DFT results

GGA-PBE gives AgHgAsTe3 (space group Cc) (remark: doubtful: it includes the strain energy of another functional's geometry) an energy of formation of -0.04 eV/atom.
CHGNet 0.3.0 (machine-learned potential) gives LiBi (space group P4/mmm) (at 4 GPa) (remark: doubtful: it relaxed to a cell whose proportions differ from the given one's by over 8%) a volume of 21.3 Å³/atom.
HSE predicts that a sheet of TiSn2S6 has an electron affinity of 5.62 eV.
GGA-PBEsol predicts that Re2AlB2 (space group Cmmm) has a density of 13.26 g/cm³, a mean distance to the nearest neighbour of 2.116 Å, a lattice constant a of 3.032 Å, a lattice constant b of 11.55 Å, a lattice constant c of 3.010 Å and a mean distance from the Re site to its 6 nearest neighbours of 2.297 Å.
LAK predicts that VCuI2F (space group P2/m) (remark: doubtful: it includes the strain energy of another functional's geometry) has an energy of formation of -1.21 eV/atom.
PET-OMat-S (machine-learned potential) gives In5Sn (space group C2/m) (+0.75% biaxial strain in the (010) plane) an energy relative to the unstrained cell of 0.594 meV/atom and a mean in-plane stress, positive in tension of 0.438 GPa.
r²SCAN predicts that Pt4Pd2Si3 (space group Amm2) (remark: doubtful: it includes the strain energy of another functional's geometry) has an energy of formation of -0.65 eV/atom.
GGA-PBE gives K2AuScCl6 (space group Fm-3m) a mean electron mass of 0.52 m_e.
MACE-MPA-0 (machine-learned potential) predicts that WNb6 (space group Fmmm) (-2.4% uniaxial strain along [100]) has a volume of 17.8 Å³/atom.
PET-OMat-S (machine-learned potential) gives InAlN2 (space group R3m) a volume of 13.2 Å³/atom.
revPBE predicts that LuVCd (space group Fmm2) has a density of states within about 0.4 eV of the Fermi level of 0.599 states/eV per atom and a largest spin moment on one atom of 2.627 μB.
LAK predicts that Ba2SbTaO6 (space group P4/mmm) (remark: doubtful: it includes the strain energy of another functional's geometry) has an energy of formation of -2.73 eV/atom.
r²SCAN predicts that gold(III) sulfide (space group Fdd2) has a volume of 20.9 Å³/atom.
GGA-PBEsol gives Hg3AsSe4I (space group P63mc) (at 1.5 GPa) (remark: doubtful: the k-points may have missed a band edge, or a crossing of bands) a mean electron mass of 0.15 m_e.
TPSS predicts that cubic perovskite cesium calcium bromide has a hole mass (harmonic mean over directions) of 1.385 m_e.
PET-OMat-S+D3(BJ) (machine-learned potential) predicts that ZrPtS4 (space group P2/m) (-4.5% uniaxial strain along [010]) has an energy relative to the unstrained cell of 18.57 meV/atom and a uniaxial stress, positive in tension of -6.726 GPa.